{"formula": "monoclinic KCuPO₄·H₂O", "sg": "P2₁/c", "case": "double counting: following, bands: pbesol, kelvin: 600", "xc": "PBEsol+DMFT at 600 K, paramagnetic", "DMFT persistent local moment [μ_B]": 0.87, "largest instantaneous local magnetic moment along one axis from DMFT [μ_B]": 0.94}